DFT results

DFT (r2SCAN) predicts that the (10-10) face of W6Ta (R-3) (6.8 Å film) has an average distance from each atom to its closest neighbor of 2.643 Å, a geometric slab thickness excluding atomic radii of 5.874 Å and a minimum nearest-neighbour distance of 2.536 Å.